Simulation summary

Crystal & Method & Remark & Reaction enthalpy at 298 K [kJ/mol] \\
\hline
protolytic elimination of HF from MoO₂F₂ + N₂H₄ to form MoO₂(NH₂NH)F in the gas phase & PW6B95-D3(BJ)//ωB97X-D3(BJ) & the same calculation in ωB97M-V missed its lab check on transition metals' reaction enthalpies & 13.3 \\